{"formula": "SrBaRu2O6", "sg": "I-42m", "xc": "r²SCAN+rVV10", "magnetic moment per atom [Bohr magnetons per atom]": 0.4}
{"formula": "Ni", "xc": "DFT (LDA)", "remark": "doubtful", "magnetic moment per atom [Bohr magnetons per atom]": 0.6, "lab value": "saturation moment per atom = 0.6 μB (bulk value)"}
{"formula": "CoNi2Al", "sg": "R-3m", "case": "cell parameters taken from CoCu2Al", "xc": "DFT-PBE", "magnetic moment per atom [Bohr magnetons per atom]": 0.6}
{"formula": "RbFeTe2", "sg": "C2/c", "case": "on the lattice of KFeTe2", "xc": "MS2", "magnetic moment per atom [Bohr magnetons per atom]": 0.0}